At the r²SCAN level, an Al–Mg defect pair ($\mathrm{Al_{Si}}$–$\mathrm{Mg_{Si}}$) in quartz (SiO$_2$) (#154) (charge -1, C1 symmetry, local vibrational mode: the only one, an asymmetric O-O-Si stretch, in a phonon gap) (remark: may lie within the host's longitudinal optical band) shows a KE(defect O)/KE(mode) of 0.58, a normalised kinetic energy distribution (KED) weight in the mode for a neighbouring O atom 1.52 Å away from the defect's O of 0.21, a fractional contribution to the mode kinetic energy from a Si neighbour 1.69 Å away from the O of the defect of 0.16 and a vibration angle of the defect's O atom with respect to the c-axis of 49 degrees.

According to r²SCAN, Si on Hf's site next to a vacancy of Hf in monoclinic HfO2 (P21/c) (charge -4, C1 symmetry, local vibrational mode: the 3rd highest of 3, mainly a stretch of O-Si) (remark: may lie within the host's longitudinal optical band) has a fractional contribution to the kinetic energy of the mode from one oxygen atom located 1.66 Å from the defect silicon of 0.61, a KE(defect Si)/KE(mode) of 0.21 and a fractional contribution to the kinetic energy of the mode from one oxygen atom located 1.71 Å from the defect silicon of 0.05.

According to r²SCAN, interstitial F next to interstitial F in 4H-SiC (P63mc) (4H polytype, charge 0, C1 symmetry, local vibrational mode: the 2nd highest of 2, in a phonon gap) has a fractional contribution to the mode kinetic energy from a C neighbour 1.57 Å away from the F of the defect of 0.45, a fraction of the mode's kinetic energy on the defect F atom nearest to C of 0.09, a fractional contribution to the mode kinetic energy from a Si neighbour 1.67 Å away from the F of the defect of 0.07, a fraction of the mode's kinetic energy on the defect F atom nearest to Si of 0.03, a kinetic energy fraction of the mode localized on a C atom near the defect of 0.03 and a fractional contribution to the mode kinetic energy from a Si neighbour 1.83 Å away from the F of the defect of 0.03.

According to r²SCAN, C on Si's site next to interstitial O in β-Si3N4 (P63/m) (charge -2, C1 symmetry, local vibrational mode: the highest of 2 found about its light atoms, shared by the defect's O and C) (remark: further local modes may be missing) has a KE(defect C)/KE(mode) of 0.61, a KE(defect O)/KE(mode) of 0.37 and a vibration angle of the defect's C atom with respect to the c-axis of 68 degrees.

At the r²SCAN level, Al on Ga's site next to interstitial N in wurtzite GaN (P63mc) (charge -1, C1 symmetry, local vibrational mode: the highest of 8) shows a KE(defect N)/KE(mode) of 0.69, a normalised kinetic energy distribution (KED) weight in the mode for a neighbouring N atom 1.49 Å away from the defect's N of 0.26 and a vibration angle of the defect's N atom with respect to the c-axis of 68 degrees.

At the r²SCAN level, an Au–O defect pair ($\mathrm{Au_{Si}}$–$\mathrm{O_{i}}$) in Si-I (charge 0, Cs symmetry, local vibrational mode: the highest of 2, an asymmetric Si-O-Si stretch) shows a KE(defect O)/KE(mode) of 0.80, a fractional contribution to the mode kinetic energy from a Si neighbour 1.62 Å away from the O of the defect of 0.10, a fractional contribution to the mode kinetic energy from a Si neighbour 1.63 Å away from the O of the defect of 0.09 and a tilt of the defect O atom's oscillation direction away from ⟨111⟩ of 3 degrees.

According to r²SCAN, a Hf–H defect pair ($\mathrm{Hf_{Al}}$–$\mathrm{H_{i}}$) in α-Al$_2$O$_3$ (charge -2, C1 symmetry, local vibrational mode: the highest of 3, an asymmetric Al-H-Hf stretch) has a KE(defect H)/KE(mode) of 0.98 and a vibration angle of the defect's H atom with respect to the c-axis of 81 degrees.